At the HSE level, a Ga atom occupying a Sn lattice site in rutile SnO$_2$ (space group #136) (charge state +1) shows a Ga–O distance (5th nearest O atom) of 2.06 Å, a spring constant along the line from gallium to the 5th closest oxygen atom of 1.0 eV/Å², a Ga–O distance (6th nearest O atom) of 2.31 Å and a spring constant along the line from gallium to the 6th closest oxygen atom of 0.4 eV/Å².